crystal & space group & system & functional & remark & result \\
\hline
Mg3Sb2O8 & Cmce & - & PET-OMat-S (machine-learned potential) & - & lowest optical phonon frequency at Γ (imaginary shown as negative) 92.54 cm⁻¹ \\
cubic Cr1 Mn2 Pt1 & Fm-3m & on the lattice of CrMn2Co & r2SCAN & doubtful & net spin moment 1.45 Bohr magnetons per atom \\
DyFe3B2 & P6/mmm & - & r2SCAN & doubtful & V/N 11.3 A^3/atom \\
Sc2Ru6B & Fm-3m & - & PBEsol & - & ΔE$_f$ -0.21 eV atom⁻¹ \\
GeC & P-4m2 & - & MS2 & doubtful: it relaxed to a cell whose proportions differ from the given one's by over 8% & electronic DOS in a window of about ±0.2 eV centered on the Fermi energy 0.362 states/eV per atom \\
Mg2Pt2Ga3 & C2/m & - & PBEsol & - & V/N 17.0 A^3/atom \\
Pb2Zr3O8 & C2/m & +0.5% biaxial strain in the (010) plane & r2SCAN & - & V/N 16.1 A^3/atom \\
pyrochlore bismuth tin oxide & - & +2% biaxial strain in the (110) plane, other dimensions held & r2SCAN & - & average electron effective mass 0.40 mₑ \\
massicot (plumbous oxide) & - & +3.6% biaxial strain in the (100) plane & rev-vdW-DF2 & - & average electron effective mass 0.35 mₑ \\
hexagonal Fe1 Sc2 V3 & P6$_3$/mmc & - & PBEsol & - & calculated energy gap 0.00 eV \\
triclinic C$_{10}$H$_6$S$_2$ & P-1 & at 3 GPa & rVV10 & - & calculated energy gap 2.01 eV \\
trigonal Hf4 Se5 Sn1 Te5 & P3m1 & - & rev-vdW-DF2 & - & ΔE$_f$ -0.89 eV atom⁻¹ \\
hexagonal As1 Pd1 Rh1 & P-62m & - & PET-OMAD-S (machine-learned potential) & - & V/N 14.6 A^3/atom \\
NaYCo4O8 & F-43m & - & r2SCAN & - & V/N 10.5 A^3/atom \\
trigonal discandium carbide (Sc$_2$C) & P-3m1 & -2.25% biaxial strain in the (0001) plane & r2SCAN+rVV10 & - & electronic DOS in a window of about ±0.2 eV centered on the Fermi energy 0.696 states/eV per atom; ⟨v$_F$⟩ 2.285 10⁵ m/s; energy difference ΔE with respect to the unstrained lattice 15.30 meV/atom; ⟨σ$_∥$⟩ (tension positive) -6.320 GPa \\
triclinic C$_{14}$H$_{12}$F$_{12}$I$_2$N$_2$ & P-1 & at 2 GPa & SCAN+rVV10 & - & calculated direct band gap 4.111 eV \\